DFT results

## tailed-C7 adsorbed on Ir(211), tailed-C7: a ring of six bare carbon atoms with a seventh on it
rev-vdW-DF2 results
d(C_ads–Ir_surf), shortest: 1.93 angstrom
maximum C–C bond distance in the adsorbate: 1.45 angstrom